ZnP2 (Pna21), (100) surface, 9.2 Å film by r2SCAN meta-GGA -> ionization potential 5.15 eV
Nb4InB2P (P-6m2), (11-20) surface, 4.9 Å film by r2SCAN meta-GGA -> D(E) averaged from about 0.2 eV below to about 0.2 eV above E_F 0.509 states/eV per atom
trigonal HgZn₅Se₄Te₂ (P31m) by MACE-MPA-0 (machine-learned potential) -> atomic volume 26.7 Å³ per atom
V4W5 (C2/m), (001) surface, 13.0 Å film by r2SCAN meta-GGA -> mean NN distance 2.578 Å, slab thickness d between the centres of the outermost atoms 12.06 Å, shortest interatomic contact 2.511 Å
tetragonal ordered Zr₀.₈Ti₀.₂In (P4/mmm) by PET-OMAD-S (machine-learned potential) -> bulk modulus K 96 GPa
tetragonal Ir₅CrV₄ (P4/mmm) by PBEsol+DMFT -> largest lasting magnetic moment of any d shell in the paramagnetic regime 0.639 μ_B, maximum equal-time d-shell moment 2.161 μ_B, quasiparticle mass renormalisation 1.308
Sc3Pd7 (P-1), Co substituting for Pd (site 4 of 4), 1 in 21 by MACE-MPA-0 (machine-learned potential) -> substitution energy E_sub 1.40 eV
hexagonal WCoP₂ (P6₃/mmc), (112̄0)-oriented surface, 4.9-Å-thick slab by DFT (PBEsol) -> E_surf 2.45 J/m^2
monoclinic Ga₂SSeTe (Cc), (0 1 0)-oriented surface, 13.7-Å-thick slab by r2SCAN meta-GGA -> ionization potential 5.62 eV
cubic RhPd₃Cr₁₂ (Fm3̄) by r2SCAN meta-GGA -> D(E) averaged from about 0.4 eV below to about 0.4 eV above E_F 1.252 states/eV per atom, Cr₃Rh–Cr₃Pd mixing energy (Pm3̄n endmembers as reference) -2.541 meV/atom
monoclinic TaSnO₃ (C2), (1 0 0)-oriented surface, 10.3-Å-thick slab by HSE12 -> calculated smallest direct gap 1.560 eV
Ni2AuSn2Sb2 (R-3m), (0001) surface, 8.8 Å film by DFT (PBEsol) -> E_surf 0.66 J/m^2
triclinic ordered AgGaSe₀.₇₅S₁.₂₅ (P1) by DFT (PBEsol) -> bulk modulus K 66 GPa
orthorhombic Ru₆NbTi₅ (Immm), neutral N interstitial, 24-atom supercell, referenced to the pure elements by DFT (PBEsol) -> E_form -0.51 eV
MgCd2Zn3Se6 (Cm), neutral O interstitial, 36-atom cell by HSE06 hybrid DFT -> calculated width of the largest electronic gap close to E_F 2.140 eV, calculated ε(lowest unoccupied) − ε(highest occupied) 2.140 eV
monoclinic CoCr₃Te₈ (C2/m), atomically thin sheet, 1 monolayer by r2SCAN meta-GGA -> vacuum work function 5.40 eV